Ag2AuZn4 (Cmmm)
functional: r²SCAN
elastic stiffness constant C11: 125 GPa
elastic stiffness constant C12: 96.4 GPa
elastic stiffness constant C13: 87.1 GPa
elastic stiffness constant C22: 175 GPa
elastic stiffness constant C23: 58.9 GPa
elastic stiffness constant C33: 143 GPa

Mo2Zn9Ga3 (P-3m1)
functional: r²SCAN
elastic stiffness constant C11: 198 GPa
elastic stiffness constant C12: 79.7 GPa
elastic stiffness constant C13: 61.7 GPa
elastic stiffness constant C33: 227 GPa
elastic stiffness constant C44: 50.9 GPa
elastic stiffness constant C14: 2.3 GPa